Simulation summary

According to HSE06, Al3Ga2RuSc3 (P-62m, #189) has a calculated band gap of 0.00 eV.
According to r²SCAN, AgPtTi2 (P4/mmm, #123) has a formation energy of -0.40 eV/atom.